DFT results

Task: estimate the DD-PBE0 on HSE06 geometries result for a Na–Na defect pair (Na_Sr–Na_Sr) in tetragonal SrTiO₃ in I4/mcm, no. 140 (charge -1, spin 1/2, about C1 symmetry, nucleus: Na with 8 O at 2.54 to 2.85 Å, part of the defect, 2.83 Å from the atom with the most spin) (remark: this charge is never the stable one; some of the distortion may be the host's own).
Answer: quadrupole coupling eQVzz/h of ²³Na 0.72 MHz and net spin on the atom (in its Voronoi cell) -0.001 electrons

Task: estimate the HSE06 result for Na on Mg's site next to a vacancy of Mg in MgO in Fm-3m (charge +1, spin 2, about C2v symmetry, nucleus: Na with 6 O at 2.21 to 2.25 Å, part of the defect, 2.25 Å from the atom with the most spin).
Answer: quadrupole coupling eQVzz/h of ²³Na -2.18 MHz, field-gradient asymmetry η 0.31, net spin on the atom (in its Voronoi cell) -0.002 electrons, net s spin on the atom (in its PAW sphere) -0.001 electrons and net p spin on the atom (in its PAW sphere) -0.001 electrons